{"compound": "amorphous InGaZnO₄ (a-InGaZnO₄)", "system": "O atom (neighbours Ga at 1.82 Å (which has 4 O), Zn at 1.95 Å (4 O), In at 2.12 Å (6 O); 3.06 Å from the defect) at an O vacancy holding one H (charge -1; as H on metal; the missing O was bonded to 1 In and 3 Ga; nearest metals Ga at 2.0 Å, Ga at 2.2 Å, Ga at 2.5 Å, In at 2.5 Å and In at 2.9 Å)", "method": "r²SCAN ΔSCF", "remark": "not checked against measurements; a learned potential made the glass; metals trap two of the electrons, and in HSE06 such forms are almost never as stable as charge +1; without the cell's charged background, about 0.2 eV higher per unit of positive charge", "O 1s chemical shift in binding energy, referenced to the average of all O sites in the defect-free film [eV]": -0.31}